Simulation summary

| Crystal | Space group | Theory | Remark | Result |
|---|---|---|---|---|
| ζ-Ti₄N₃ | - | r2SCAN | - | V/N 10.7 A^3/atom |
| potassium samarium palladium oxide KSmPdO₃ | C2/m | HSE06 | without LO-TO splitting | highest Γ-point phonon frequency 680 cm-1 |
| ordered MgSiSb₀.₅P₁.₅ | C2 | r2SCAN | - | bulk modulus K 69 GPa |
| zirconium indium antimonide Zr₁₀In₃Sb₃ | P6̄2m | r2SCAN | - | net spin moment 0.00 μB per atom |
| intermetallic Hf₂Ag(107) surface | I4/mmm | r2SCAN | - | E_surf 1.81 J m⁻² |
| gold silicide AuSi | Pnma | r2SCAN | - | bulk modulus K 98 GPa |
| Ba4SiP4 | P-43n | HSE06 | - | computed band-gap energy 1.74 eV |
| ordered GaTe₀.₇₅S₀.₂₅ | P6₃mc | r2SCAN+rVV10 | - | shear modulus μ 17 GPa; Young's modulus 43 GPa |
| intermetallic Ti₆Zn₅In | P4/mmm | r2SCAN, with independent particles | - | thin-film extinction coefficient (k) at λ = 193 nm 2.17; thin-film refractive index (n) at λ = 193 nm 2.33 |
| hafnium boride HfB₁₂ | Fm3̄m | r2SCAN | - | computed band-gap energy 0.00 eV |
| β-VO(SO4) | Pnma | Boltzmann equation in the hybrid HSE06 | without scattering by spins | κ_ph anisotropy ratio (max/min, 300 K, HSE06-BTE) 1.68; smallest eigenvalue of κ_lat (HSE06, phonon BTE, T = 300 K) 2.79 W/mK; average lattice thermal conductivity at 300 K (HSE06) 3.6 W/mK |
| Sc₃GeSe₂ | Immm | r2SCAN | - | minimum over directions of the phonon-limited resistivity ρ at 300 K (r2SCAN, with SOC correction if any) 17.52 uOhm cm |
| chalcopyrite ZnSiAs₂ | - | derived from AMSET without the carriers' screening of phonons (r2SCAN's bands fitted to HSE06's, with spin-orbit coupling), and from the phonons' Boltzmann equation (r2SCAN) | - | maximum figure of merit zT under electron doping at 300 K based on the computed lattice thermal conductivity 0.0457 |
| Ca3GaAs3 | Pnma | an optimally tuned hybrid with spin-orbit coupling | - | computed band-gap energy 1.15 eV |
| copper zinc gallium telluride CuZn₂GaTe₄ | I4̄2m | AMSET without the carriers' screening of phonons (r2SCAN's bands fitted to HSE06's, with spin-orbit coupling) | - | Fröhlich scattering fraction for holes in the impurity-free crystal at 900 K 90 %; thermoelectric power factor (PF) anisotropy ratio, best/worst axis, with hole doping optimized for the best axis (AMSET, T = 900 K) 1.1; (S²σ)_max for hole doping along the highest-PF axis (AMSET, T = 900 K) 26.7 μW/(cm K²); σ (p = 10¹⁹ cm⁻³, 900 K, AMSET) 54 S/cm; μ_h (p = 10¹⁹ cm⁻³, 900 K, AMSET) 34 cm2/V·s |
| alpha-BiB₃O₆ | C2 | AMSET without the carriers' screening of phonons (r2SCAN's bands fitted to HSE06's, with spin-orbit coupling) | - | S (AMSET, n_e = 10¹⁹ cm⁻³, T = 900 K) -578 μV/K; intrinsic electron–polar-phonon scattering rate at 900 K 1650.1 per ps; relative contribution of polar optical phonons to electron scattering in the pure crystal at 900 K 67 % |